{"compound": "Ni8 P1", "space_group": "I4/mmm", "system": "(110) facet, 10.3 Å film", "method": "r2SCAN meta-GGA", "theoretical bandgap energy [eV]": 0.0}
{"compound": "Ag1 La2 Ni2", "space_group": "P4/mbm", "system": "(101) facet, 10.1 Å film", "method": "DFT (PBEsol)", "theoretical bandgap energy [eV]": 0.0}